First-principles data

When Sr2PdAu3Bi4 in P-4m2 is calculated with r2SCAN+rVV10, the ε2^inter(0.5 eV) is 36, the ε2^inter(0.75 eV) is 43, the ε2^inter(1 eV) is 32, the ε2^inter(1.25 eV) is 24, the ε2^inter(1.5 eV) is 15 and the ε2^inter(2 eV) is 17. When monoclinic TiNbIn in C2/m is calculated with r²SCAN, the ε2^inter(3 eV) is 18 and the ε2^inter(5 eV) is 11. We ran r²SCAN on cubic CuAuSb in F-43m and found that its ε2^inter(0.5 eV) is 16, its ε2^inter(0.75 eV) is 18, its ε2^inter(1 eV) is 8.7, its ε2^inter(1.25 eV) is 22, its ε2^inter(1.5 eV) is 19 and its ε2^inter(2 eV) is 30. When cubic Pd7Sn in Fm-3m is calculated with r²SCAN, the ε2^inter(0.5 eV) is 167, the ε2^inter(0.75 eV) is 74, the ε2^inter(1 eV) is 45, the ε2^inter(1.25 eV) is 41, the ε2^inter(1.5 eV) is 30 and the ε2^inter(2 eV) is 19. When orthorhombic YZr2Ru in Immm is calculated with r²SCAN, the ε2^inter(3 eV) is 16 and the ε2^inter(5 eV) is 9.7. When tetragonal Mg2Rh2AgZn5 in P4/mbm is calculated with r²SCAN, the ε2^inter(3 eV) is 12 and the ε2^inter(5 eV) is 4.7. We ran r²SCAN on monoclinic La2Ni7Al3 in P2/m and found that its ε2^inter(3 eV) is 10 and its ε2^inter(5 eV) is 7.8. We ran r²SCAN on tetragonal SrCaMg2Ni in P4/mmm and found that its ε2^inter(3 eV) is 8.1 and its ε2^inter(5 eV) is 2.9.